| compound | case | theory | remark | result |
|---|---|---|---|---|
| molybdenum–thallium neutral-atom pair in isolation | lowest-energy state found, with respect to the isolated atoms | scalar-relativistic Hartree-Fock | not checked against measurements | two-body interaction energy at 0.4 Å separation 7788.2 eV; two-body interaction energy at 0.45 Å separation 5434.9 eV; two-body interaction energy at 0.5 Å separation 3888.4 eV; two-body interaction energy at 0.6 Å separation 2146.7 eV; two-body interaction energy at 0.7 Å separation 1256.6 eV; two-body interaction energy at 0.8 Å separation 748.9 eV |
| barium–iridium neutral-atom pair in isolation | lowest-energy state found, with respect to the isolated atoms | scalar-relativistic ωB97M-V | not checked against measurements | two-body interaction energy at 0.4 Å separation 8978.4 eV; two-body interaction energy at 0.45 Å separation 6259.8 eV; two-body interaction energy at 0.5 Å separation 4518.4 eV; two-body interaction energy at 0.6 Å separation 2504.3 eV; two-body interaction energy at 0.7 Å separation 1440.2 eV; two-body interaction energy at 0.8 Å separation 861.8 eV |
| magnesium–vanadium neutral-atom pair in isolation | lowest-energy state found, with respect to the isolated atoms | scalar-relativistic LDA | not checked against measurements | two-body interaction energy at 0.45 Å separation 815.6 eV; two-body interaction energy at 0.5 Å separation 595.0 eV; two-body interaction energy at 0.6 Å separation 342.1 eV; two-body interaction energy at 0.7 Å separation 215.8 eV; two-body interaction energy at 0.8 Å separation 144.5 eV; two-body interaction energy at 0.9 Å separation 96.79 eV |
| neon–bromine neutral-atom pair in isolation | lowest-energy state found, with respect to the isolated atoms | scalar-relativistic LDA | not checked against measurements | two-body interaction energy at 0.15 Å separation 11552.3 eV; two-body interaction energy at 0.2 Å separation 6722.4 eV; two-body interaction energy at 0.25 Å separation 4273.8 eV; two-body interaction energy at 0.3 Å separation 2806.5 eV; two-body interaction energy at 0.35 Å separation 1906.3 eV; two-body interaction energy at 0.4 Å separation 1336.8 eV |
| chromium–krypton neutral-atom pair in isolation | lowest-energy state found, with respect to the isolated atoms | scalar-relativistic LDA | not checked against measurements | two-body interaction energy at 2 Å separation 2.013 eV; two-body interaction energy at 2.2 Å separation 0.786 eV; two-body interaction energy at 2.4 Å separation 0.263 eV; two-body interaction energy at 2.6 Å separation 0.045 eV; two-body interaction energy at 2.8 Å separation -0.045 eV; two-body interaction energy at 3 Å separation -0.078 eV |
| zinc–barium neutral-atom pair in isolation | lowest-energy state found, with respect to the isolated atoms | scalar-relativistic CCSD(T) | not checked against measurements | two-body interaction energy at 1 Å separation 178.0 eV; two-body interaction energy at 1.1 Å separation 115.4 eV; two-body interaction energy at 1.2 Å separation 77.11 eV; two-body interaction energy at 1.3 Å separation 52.65 eV; two-body interaction energy at 1.4 Å separation 36.49 eV; two-body interaction energy at 1.5 Å separation 25.64 eV |
| an isolated pair of neutral B and In atoms | lowest electronic state found, relative to the separate atoms | scalar-relativistic Hartree-Fock | not checked against measurements | two-body interaction energy at 1.5 Å separation 6.148 eV; two-body interaction energy at 1.6 Å separation 3.621 eV; two-body interaction energy at 1.8 Å separation 0.747 eV; two-body interaction energy at 2 Å separation -0.380 eV |
| bromine–lutetium neutral-atom pair in isolation | lowest-energy state found, with respect to the isolated atoms | scalar-relativistic ωB97M-V | not checked against measurements | two-body interaction energy at 0.35 Å separation 8544.5 eV; two-body interaction energy at 0.4 Å separation 5800.3 eV; two-body interaction energy at 0.45 Å separation 4078.5 eV; two-body interaction energy at 0.5 Å separation 2937.5 eV; two-body interaction energy at 0.6 Å separation 1553.1 eV; two-body interaction energy at 0.7 Å separation 860.1 eV |
| zirconium–bismuth neutral-atom pair in isolation | lowest-energy state found, with respect to the isolated atoms | scalar-relativistic PBE0 | not checked against measurements | two-body interaction energy at 0.35 Å separation 11112.1 eV; two-body interaction energy at 0.4 Å separation 7650.9 eV; two-body interaction energy at 0.45 Å separation 5359.1 eV; two-body interaction energy at 0.5 Å separation 3846.0 eV; two-body interaction energy at 0.6 Å separation 2131.4 eV; two-body interaction energy at 0.7 Å separation 1255.0 eV |
| iodine–rhenium neutral-atom pair in isolation | lowest-energy state found, with respect to the isolated atoms | scalar-relativistic ωB97M-V | not checked against measurements; lacks spin-orbit coupling, which matters here | two-body interaction energy at 1.2 Å separation 136.1 eV; two-body interaction energy at 1.3 Å separation 91.00 eV; two-body interaction energy at 1.4 Å separation 60.14 eV; two-body interaction energy at 1.5 Å separation 39.56 eV; two-body interaction energy at 1.6 Å separation 25.61 eV; two-body interaction energy at 1.8 Å separation 9.409 eV |
| sulfur–antimony neutral-atom pair in isolation | lowest-energy state found, with respect to the isolated atoms | scalar-relativistic MP2 | not checked against measurements | two-body interaction energy at 1.5 Å separation 15.05 eV; two-body interaction energy at 1.6 Å separation 8.034 eV; two-body interaction energy at 1.8 Å separation 0.318 eV; two-body interaction energy at 2 Å separation -2.615 eV; two-body interaction energy at 2.2 Å separation -3.278 eV |
| an isolated pair of neutral Sc atoms | lowest electronic state found, relative to the separate atoms | scalar-relativistic r2SCAN | not checked against measurements | two-body interaction energy at 0.2 Å separation 8483.4 eV; two-body interaction energy at 0.25 Å separation 5375.2 eV; two-body interaction energy at 0.3 Å separation 3531.5 eV; two-body interaction energy at 0.35 Å separation 2408.8 eV; two-body interaction energy at 0.4 Å separation 1686.9 eV; two-body interaction energy at 0.45 Å separation 1216.4 eV |
| an isolated pair of neutral Se and Hf atoms | lowest electronic state found, relative to the separate atoms | scalar-relativistic CCSD(T) | not checked against measurements; lacks spin-orbit coupling, which matters here | two-body interaction energy at 1 Å separation 193.6 eV; two-body interaction energy at 1.1 Å separation 123.4 eV; two-body interaction energy at 1.3 Å separation 52.06 eV; two-body interaction energy at 1.4 Å separation 33.39 eV; two-body interaction energy at 1.5 Å separation 20.05 eV; two-body interaction energy at 1.6 Å separation 10.99 eV |
| an isolated pair of neutral P and Sb atoms | lowest electronic state found, relative to the separate atoms | scalar-relativistic MP2 | not checked against measurements | two-body interaction energy at 0.25 Å separation 8128.8 eV; two-body interaction energy at 0.3 Å separation 5427.4 eV; two-body interaction energy at 0.35 Å separation 3748.5 eV; two-body interaction energy at 0.45 Å separation 1906.1 eV; two-body interaction energy at 0.5 Å separation 1417.4 eV; two-body interaction energy at 0.6 Å separation 839.3 eV |
| an isolated pair of neutral Ti and Pt atoms | lowest electronic state found, relative to the separate atoms | scalar-relativistic Hartree-Fock | not checked against measurements | two-body interaction energy at 0.7 Å separation 702.3 eV; two-body interaction energy at 0.8 Å separation 404.3 eV; two-body interaction energy at 0.9 Å separation 240.2 eV |
| sodium–mercury neutral-atom pair in isolation | lowest-energy state found, with respect to the isolated atoms | scalar-relativistic Hartree-Fock | not checked against measurements | two-body interaction energy at 1.2 Å separation 51.10 eV; two-body interaction energy at 1.3 Å separation 34.20 eV; two-body interaction energy at 1.4 Å separation 23.26 eV; two-body interaction energy at 1.5 Å separation 16.13 eV; two-body interaction energy at 1.6 Å separation 11.38 eV; two-body interaction energy at 1.8 Å separation 5.928 eV |